AuCrTe2 in R-3m, (11-20) surface, 9.9 Å film by HSE06 (remark: doubtful: this k-mesh is coarse for a metal) => electron work function 5.5 eV
La₇Bi₃N₂ (010) in #65, 12.7-Å-thick slab by HSE06 => electron work function 2.5 eV
Ti₃Mo₂, (0001)-oriented film, approx. thickness: 9 Å, orientation: {111} (parent cubic basis) by LDA => electron work function 4.0 eV
Ti2W in P21/m, (010) surface, 4.5 Å film by r²SCAN => electron work function 4.4 eV
Sr₂ZnGa₂ (010) in #12, 4.7-Å-thick slab by r²SCAN => electron work function 2.6 eV
ZrPdAg (110) in #107, 4.9-Å-thick slab by mBEEF => electron work function 4.1 eV
Ta₃WMo₈ (001) in #71, 9.5-Å-thick slab by SCAN+rVV10 => electron work function 4.2 eV
SnGe₅ (001) in #11, slab thickness 10.1 Å, H-passivated by LDA => electron work function 4.5 eV
TiVAl₂ (110) in #123, 9.6-Å-thick slab by HSEsol => electron work function 4.1 eV
TaNi₂Al, (110)-oriented film, approximately 13 Å thick by HSE06 => electron work function 4.5 eV
AlB2-type scandium diboride (10-11), 4.3-Å-thick slab by PBEsol => electron work function 3.7 eV [experimental value: ScB2 (P6/mmm): work function 2.8 eV (Richardson value, stabilized emission, thermionic emission)]
Zr₃Rh₂AuAl₃ (10-10) in #189, 18.8-Å-thick slab by MS-B86bl => electron work function 3.7 eV
CoNi₄Cu₅ (100) in #12, 12.4-Å-thick slab by WC => electron work function 4.3 eV
Ti₅WGe₂Si₂ (010) in #65, 8.7-Å-thick slab by r2SCAN+SOC => electron work function 3.9 eV
TaNb₂VN₄ (11-20) in #156, 4.3-Å-thick slab by PBEsol => electron work function 3.9 eV
Pt₄Au, (101)-oriented film, ~10 Å slab cut parallel to {531} of the cubic parent structure, with Cu occupying the outermost Pt sites by HSE06 => electron work function 4.8 eV
Ag2SnSe3, (010) film, about 13 Å thick ({110} on the underlying cubic axes), with Te for the outermost Se by PBEsol => electron work function 4.6 eV
TaRh2Zn in I4/mmm, (100) surface, 4.1 Å film by HISS+SOC => electron work function 4.6 eV
SrCaAuAg (110) in #216, 5.2-Å-thick slab by HSE06 => electron work function 2.4 eV
PdPtGe in P63mc, (10-10) surface, 14.2 Å film by HSE06 => electron work function 4.7 eV
NbF₄ (niobium(IV) fluoride) in #139, two-dimensional (2D) nanosheet, number of layers: 3 by LDA => electron work function 5.4 eV
PtAl₃ (100) in #62, 3.4-Å-thick slab by mBEEF => electron work function 4.8 eV
BaPb3 in R-3m, (0001) surface, 14.3 Å film by optB88-vdW => electron work function 3.3 eV
OsOCl₂ in #71, two-dimensional (2D) nanosheet, number of layers: 2 by rev-vdW-DF2 (remark: doubtful) => electron work function 5.1 eV